Q: What does PBEsol give for tetragonal SnGe₃ in P4̄m2 (ε_biax = +2% in the (110) plane)?
A: The lattice constant a is 4.176 Å, the lattice constant c is 6.031 Å, the density is 5.319 g/cm³, the mean distance to the nearest neighbour is 2.547 Å, the shortest distance from Sn to its first shell of neighbours is 2.636 Å and the longest distance from Sn to its first shell of neighbours is 2.636 Å.

Q: What does r2SCAN give for monoclinic MgZnO₂ in Cm (uniaxial [010] strain of -2.4%) (remark: doubtful)?
A: The hole mass (harmonic mean over directions) is 1.003 m_e.

Task: estimate the PBEsol result for rhombohedral Ag₃Cu₃Al₂ in R3̄m (-3.6% equibiaxial strain in (0001), other strain components zero).
Answer: mean distance to the nearest neighbour 2.509 Å, shortest distance from Cu to its first shell of neighbours 2.469 Å and longest distance from Cu to its first shell of neighbours 3.134 Å

Q: What does PBEsol give for tetragonal KLaInTaO₆ in P4mm (remark: doubtful)?
A: The electron effective mass is 0.44 electron masses.

Q: What does PBE give for monoclinic Ga₄PAs₂Sb in Pm (remark: doubtful)?
A: The shear modulus (Hill average) is 37.39 GPa, the Young's modulus (Hill average) is 91.15 GPa, the Poisson's ratio (Hill average) is 0.219, the Vickers hardness (empirical estimate) is 5.646 GPa, the longitudinal speed of sound in a polycrystal is 4.588 km/s and the transverse speed of sound in a polycrystal is 2.752 km/s.

Task: estimate the PBEsol result for hexagonal Ti₄CrAlN₂ in P6̄m2 (uniaxial [0001] strain of +0.5%).
Answer: mean transverse strain -0.082 %

Q: What does r2SCAN give for hexagonal MgIn₂SnO₆ in P6̄m2 (remark: doubtful: it includes the strain energy of another functional's geometry)?
A: The formation energy is -1.88 eV per atom.

Q: What does PBE0 give for cubic ScAl₃N₄ in Pm3̄m (at 12 gigapascals)?
A: The calculated band gap is 4.08 eV.